Relaxed structures from a DFT study of Mg on B's site next to interstitial H in BN (F-43m)

They can include metastable forms, forms that only their symmetry keeps from distorting, and reference structures, such as a clean host or a free molecule. Many lattices were held, and may come from another functional. Learned potentials proposed many of the starting structures, and made any amorphous part.

A supercell with the defect (107 B, 1 H, 1 Mg and 108 N atoms, charge +1, net moment 1 μB), relaxed in HSE06:
217
Lattice="0 10.8294 0 -10.8294 0 0 0 0 10.8294" pbc="T T T"
B -7.214 0.009 0.015
B -3.605 0 0
B -0.003 0 0
B -9.031 1.818 0.013
B -5.411 1.807 0.002
B -7.219 3.61 0.004
B -3.609 3.607 0
B -0.005 3.606 0.002
B -9.031 5.398 0.015
B -5.413 5.41 0.002
B -1.809 5.409 0.003
B -7.22 7.214 0.004
B -3.609 7.214 0.004
B -0.012 7.209 0.012
B -9.027 9.025 0.003
B -5.399 9.018 0.014
B -1.816 9.02 0.01
N -9.929 0.905 0.903
N -6.311 0.909 0.907
N -2.708 0.903 0.9
N -8.12 2.712 0.906
N -4.511 2.708 0.903
N -0.906 2.706 0.901
N -9.93 4.503 0.908
N -6.315 4.511 0.903
N -2.71 4.51 0.904
N -8.122 6.312 0.904
N -4.512 6.314 0.903
N -0.91 6.31 0.909
N -9.93 8.12 0.903
N -6.314 8.12 0.903
N -2.714 8.12 0.907
N -8.12 9.93 0.903
N -4.506 9.93 0.905
N -0.905 9.927 0.903
B -9.026 0.003 1.803
B -5.409 0.004 1.802
B -1.807 0.002 1.8
B -7.219 1.809 1.804
B -3.609 1.805 1.802
B -0.005 1.807 1.801
B -9.03 3.606 1.801
B -5.414 3.609 1.803
B -1.808 3.608 1.803
B -7.22 5.408 1.798
B -3.61 5.412 1.804
B -0.007 5.408 1.803
B -9.03 7.215 1.799
B -5.409 7.216 1.799
B -1.81 7.216 1.804
B -7.216 9.028 1.799
B -3.606 9.022 1.801
B -0.004 9.024 1.802
N -8.121 0.908 2.701
N -4.511 0.906 2.704
N -0.908 0.908 2.699
N -9.93 2.714 2.697
N -6.315 2.708 2.705
N -2.71 2.709 2.704
N -8.122 4.502 2.696
N -4.513 4.512 2.707
N -0.907 4.511 2.706
N -9.932 6.312 2.701
N -6.313 6.313 2.7
N -2.709 6.315 2.707
N -8.122 8.122 2.7
N -4.502 8.122 2.697
N -0.908 8.121 2.703
N -9.928 9.928 2.705
N -6.312 9.931 2.7
N -2.713 9.93 2.699
B -7.216 0.013 3.596
B -3.608 0.005 3.603
B -0.01 0.01 3.596
B -9.03 1.82 3.592
B -5.412 1.808 3.605
B -1.809 1.808 3.604
B -7.22 3.604 3.602
B -3.61 3.609 3.606
B -0.007 3.608 3.603
B -9.034 5.387 3.581
B -5.412 5.411 3.606
B -1.808 5.412 3.607
B -7.216 7.214 3.565
B -3.603 7.218 3.604
B -0.013 7.215 3.598
B -9.027 9.026 3.6
B -5.387 9.032 3.581
B -1.817 9.026 3.596
N -9.933 0.94 4.475
N -6.315 0.907 4.508
N -2.713 0.909 4.505
N -8.121 2.71 4.507
N -4.512 2.708 4.508
N -0.91 2.714 4.505
N -9.932 4.506 4.506
N -6.313 4.505 4.507
N -2.709 4.512 4.51
N -8.136 6.276 4.471
N -4.505 6.314 4.508
N -0.906 6.316 4.511
N -9.936 8.123 4.505
N -6.276 8.137 4.47
N -2.709 8.122 4.509
N -8.124 9.938 4.502
N -4.507 9.932 4.506
N -0.933 9.934 4.481
B -7.159 9.086 5.345
B -9.064 0.042 5.38
B -5.402 0.014 5.405
B -1.816 0.01 5.406
B -7.219 1.811 5.409
B -3.608 1.81 5.409
B -0.012 1.817 5.404
B -9.03 3.604 5.41
B -5.408 3.605 5.411
B -1.81 3.609 5.41
B -7.215 5.37 5.408
B -3.604 5.409 5.413
B -0.013 5.403 5.41
B -9.089 7.155 5.351
B -5.371 7.214 5.409
B -1.806 7.22 5.415
B -3.603 9.029 5.411
B -0.035 9.055 5.39
H -7.356 7.361 5.555
N -7.934 7.935 6.13
N -10.057 10.073 6.174
N -8.123 0.912 6.317
N -4.508 0.908 6.314
N -0.934 0.935 6.311
N -9.93 2.709 6.315
N -6.313 2.71 6.315
N -2.714 2.713 6.315
N -8.122 4.505 6.316
N -4.502 4.502 6.316
N -0.908 4.508 6.316
N -9.936 6.309 6.318
N -6.276 6.275 6.331
N -2.709 6.314 6.317
N -4.507 8.123 6.317
N -0.906 8.125 6.32
N -6.312 9.938 6.317
N -2.71 9.93 6.314
B -7.19 0.046 7.225
B -3.606 0.003 7.218
B -0.029 0.024 7.188
B -9.027 1.81 7.22
B -5.398 1.821 7.213
B -1.816 1.816 7.215
B -7.216 3.605 7.222
B -3.606 3.606 7.217
B -0.004 3.608 7.219
B -9.028 5.405 7.22
B -5.387 5.386 7.226
B -1.818 5.4 7.222
B -3.604 7.216 7.224
Mg -8.985 9.003 7.198
B -5.406 9.026 7.22
B -1.806 9.025 7.22
B -7.16 7.149 7.28
B -0.036 7.194 7.251
N -9.924 0.907 8.12
N -6.285 0.937 8.134
N -2.709 0.903 8.121
N -8.12 2.71 8.125
N -4.506 2.711 8.124
N -0.905 2.709 8.122
N -9.929 4.51 8.123
N -6.312 4.505 8.126
N -2.714 4.504 8.125
N -8.124 6.307 8.132
N -4.507 6.312 8.126
N -0.934 6.285 8.129
N -6.313 8.122 8.131
N -2.71 8.119 8.125
N -4.513 9.928 8.122
N -0.903 9.923 8.118
N -10.058 7.978 8.266
N -7.951 10.099 8.292
B -5.399 0.008 9.031
B -7.213 1.822 9.033
B -3.605 1.805 9.024
B -0.004 1.805 9.024
B -9.026 3.608 9.028
B -5.409 3.608 9.028
B -1.807 3.605 9.026
B -7.217 5.401 9.037
B -3.608 5.408 9.029
B -0.011 5.4 9.034
B -5.403 7.21 9.038
B -1.817 7.211 9.034
B -3.607 9.023 9.027
B -0.029 8.992 9.048
B -1.803 10.827 9.022
B -9.023 0.032 9.055
B -9.066 7.184 9.064
B -7.191 9.03 9.068
N -4.505 0.907 9.931
N -0.903 0.901 9.925
N -9.93 2.709 9.929
N -6.311 2.713 9.933
N -2.708 2.705 9.928
N -8.121 4.506 9.932
N -4.512 4.51 9.93
N -0.909 4.504 9.932
N -6.316 6.313 9.93
N -2.714 6.31 9.934
N -8.124 8.122 9.934
N -4.509 8.119 9.931
N -9.924 9.925 9.93
N -2.709 9.926 9.927
N -8.111 0.936 9.959
N -9.934 6.28 9.964
N -0.934 8.116 9.958
N -6.286 9.939 9.959
B -1.806 1.803 10.828
